ωB97M-V//ωB97X-D3(BJ) gives the gas-phase dissociation CHClBrI⁻ (in loosely held pieces) → CHClI⁻ + Br (remark: not checked against measurements) an E_diss at 0 K of 2.29 eV.

rev-vdW-DF2 predicts that CH3CH2CH adsorbed on Si-terminated ZrSi2(021) (axes c < a < b) (remark: this method missed its lab check) has a formation energy with CH4(g) and H2(g) as reference states of 1.71 eV.

DD-RSH-CAM predicts that a Mn interstitial defect in baddeleyite (zirconium oxide) (remark: a lower state may be missing; a charge may not be stable; this method missed its lab check) has a lowest value of q among the stable charge states of -3 e.

r2SCAN predicts that an In atom (bonded to 6 O; 3.61 Å from the defect) at interstitial H (charge +1; as a hydroxyl; nearest metals Zn at 2.4 Å, In at 2.5 Å, Zn at 2.5 Å, In at 2.6 Å and In at 2.6 Å) in amorphous In-Ga-Zn oxide (In:Ga:Zn = 4:2:3) (remark: such values missed their lab check, which had only other elements; a learned potential made the glass) has a ¹¹⁵In quadrupole coupling C_Q (eQV_zz/h) of 115 MHz and a ηQ of 0.49.

HSE06 ΔSCF predicts that a Zn atom (bonded to 4 O at 1.90 to 2.04 Å; 2.5 Å from the defect's centre; 2.0 Å into the amorphous InGaZn4O7 from the interface) at an O vacancy with added 2 H (charge +2; 0.1 Å into the amorphous InGaZn4O7 from the interface) in a stack of non-crystalline HfO2 layer over a non-crystalline InGaZn4O7 underlayer (remark: atoms' shifts narrowly missed their lab check; one small model of the interface; includes a wider rearrangement of the stack) has a core-level shift (CLS) of Zn 2p from its mean binding energy inside the pristine (defect-free) amorphous InGaZn4O7 of 0.03 eV.

r²SCAN on r²SCAN+rVV10 geometries gives one NH3 molecule in amorphous SiO2 of ordinary density, built by bond switching (at one cell's lowest site, centred 2.28 Å from the nearest atom of the undisturbed glass, closest contact N to Si 2.01 Å) (remark: not checked against measurements; the glass is a bond-switching model) a solution energy (relative to the free gas, negative if bound) of -0.43 eV.

DD-RSH-CAM gives Fe on Si's site in GeSi3 in P-4m2 (an ordered alloy, on the 2g site with 2 Si + 2 Ge neighbours at a mean 2.38 Å) (remark: this method missed its lab check on levels) a 300 K emission peak width (FWHM) for capture of a CBM electron by the 0 charge state of 0.19 eV.

ωB97M-V/SMD//B3LYP-D4 gives the third transition state in the aqueous cleavage of the Si-N bond of Si(CH3)(OH)2-NHSiH3 (a cluster model of SiCN) by F⁻ (3 further explicit waters, etchant at 1 mol/L, associative path; at this point: Si-N breaks and H transfer) a Wiberg bond index of the Si–N bond to the leaving group of 0.21, an intrinsic atomic orbital (IAO) charge on the Si center of 1.83 e and a leaving-nitrogen IAO charge of -0.98 e.